Computed values

CoNiPt2 (I4/mmm) / MACE-MPA-0 (machine-learned potential) / isotropic aggregate V<sub>S</sub>: 2.517 km/s / Debye temperature Θ<sub>D</sub> from the average sound velocity: 352.4 K
Mn2PtNi (Pmmm) / LDA (remark: doubtful) / isotropic aggregate V<sub>S</sub>: 3.454 km/s / Debye temperature Θ<sub>D</sub> from the average sound velocity: 508.2 K
Pd<sub>3</sub>BiSbSe<sub>2</sub> (#12) / PET-OMAD-S (machine-learned potential) / isotropic aggregate V<sub>S</sub>: 1.325 km/s / Debye temperature Θ<sub>D</sub> from the average sound velocity: 162.6 K
HfTiV<sub>2</sub>O<sub>8</sub> (#1) / MACE-MPA-0 (machine-learned potential) / isotropic aggregate V<sub>S</sub>: 3.565 km/s / Debye temperature Θ<sub>D</sub> from the average sound velocity: 533.7 K
AlIn5WO12 (P1) / MACE-MPA-0+D3(BJ) (machine-learned potential) / isotropic aggregate V<sub>S</sub>: 2.945 km/s / Debye temperature Θ<sub>D</sub> from the average sound velocity: 428.3 K
Y<sub>2</sub>TaNbO<sub>8</sub> (#1) / MACE-MPA-0 (machine-learned potential) / isotropic aggregate V<sub>S</sub>: 3.309 km/s / Debye temperature Θ<sub>D</sub> from the average sound velocity: 474.8 K
NiCuAl (Imm2) / PBE / isotropic aggregate V<sub>S</sub>: 2.602 km/s / Debye temperature Θ<sub>D</sub> from the average sound velocity: 378.9 K
monoclinic Cs2H2O8SSe (Pc) / SevenNet-0 (machine-learned potential) / isotropic aggregate V<sub>S</sub>: 1.285 km/s / Debye temperature Θ<sub>D</sub> from the average sound velocity: 162.1 K
Al6SbAs4P (Cm) / SevenNet-0 (machine-learned potential) / isotropic aggregate V<sub>S</sub>: 2.900 km/s / Debye temperature Θ<sub>D</sub> from the average sound velocity: 334.8 K
Zn<sub>3</sub>CdTe<sub>2</sub>Se<sub>2</sub> (#42) / PET-MAD-S 1.6 (machine-learned potential) / isotropic aggregate V<sub>S</sub>: 2.019 km/s / Debye temperature Θ<sub>D</sub> from the average sound velocity: 223.8 K
Zn<sub>4</sub>TeSe<sub>3</sub> (#215) / MACE-MPA-0 (machine-learned potential) / isotropic aggregate V<sub>S</sub>: 2.144 km/s / Debye temperature Θ<sub>D</sub> from the average sound velocity: 243.2 K
Cd4SeS2Te (Pmm2) / PET-OMat-S (machine-learned potential) / isotropic aggregate V<sub>S</sub>: 1.744 km/s / Debye temperature Θ<sub>D</sub> from the average sound velocity: 189.0 K
SnGe3HfSiN8 (Pm) / PET-MAD-S 1.6 (machine-learned potential) / isotropic aggregate V<sub>S</sub>: 2.857 km/s / Debye temperature Θ<sub>D</sub> from the average sound velocity: 403.0 K
Mg<sub>2</sub>Hg<sub>2</sub>SeS<sub>3</sub> (#42) / PET-OMat-S+D3(BJ) (machine-learned potential) / isotropic aggregate V<sub>S</sub>: 1.676 km/s / Debye temperature Θ<sub>D</sub> from the average sound velocity: 193.0 K
In2TeSe (P4/mmm) / PBE / isotropic aggregate V<sub>S</sub>: 1.833 km/s / Debye temperature Θ<sub>D</sub> from the average sound velocity: 199.1 K
Hf<sub>4</sub>Si<sub>3</sub>GeO<sub>16</sub> (#215) / MACE-MPA-0+D3(BJ) (machine-learned potential) / isotropic aggregate V<sub>S</sub>: 2.402 km/s / Debye temperature Θ<sub>D</sub> from the average sound velocity: 282.1 K
SiGe<sub>3</sub>C<sub>4</sub> (#215) / MACE-MPA-0+D3(BJ) (machine-learned potential) / isotropic aggregate V<sub>S</sub>: 4.729 km/s / Debye temperature Θ<sub>D</sub> from the average sound velocity: 687.3 K
Y<sub>6</sub>Fe<sub>3</sub>Cu (#147) / MACE-MPA-0 (machine-learned potential) / isotropic aggregate V<sub>S</sub>: 1.930 km/s / Debye temperature Θ<sub>D</sub> from the average sound velocity: 226.2 K
MgCd<sub>2</sub>Zn<sub>3</sub>O<sub>6</sub> (#5) / MACE-MPA-0 (machine-learned potential) / isotropic aggregate V<sub>S</sub>: 2.388 km/s / Debye temperature Θ<sub>D</sub> from the average sound velocity: 334.4 K
Mg<sub>8</sub>ZnCdO<sub>10</sub> (#12) / SevenNet-0+D3(BJ) (machine-learned potential) / isotropic aggregate V<sub>S</sub>: 4.310 km/s / Debye temperature Θ<sub>D</sub> from the average sound velocity: 666.3 K
TaNbSb<sub>2</sub>O<sub>10</sub> (#1) / MACE-MPA-0 (machine-learned potential) / isotropic aggregate V<sub>S</sub>: 3.362 km/s / Debye temperature Θ<sub>D</sub> from the average sound velocity: 480.9 K
V4Fe4BiAs3 (P-43m) / SevenNet-l3i5 (machine-learned potential) / isotropic aggregate V<sub>S</sub>: 2.167 km/s / Debye temperature Θ<sub>D</sub> from the average sound velocity: 295.2 K
Ti<sub>4</sub>Ni<sub>3</sub>PtSi<sub>4</sub> (#215) / PBE / isotropic aggregate V<sub>S</sub>: 3.697 km/s / Debye temperature Θ<sub>D</sub> from the average sound velocity: 495.4 K
Zn<sub>4</sub>HfSnO<sub>8</sub> (#216) / MACE-MPA-0 (machine-learned potential) / isotropic aggregate V<sub>S</sub>: 2.673 km/s / Debye temperature Θ<sub>D</sub> from the average sound velocity: 390.4 K